Simulation summary

Ag3ZrO4 (C2/m)
functional: r2SCAN
volume per atom: 15.7 Å^3/atom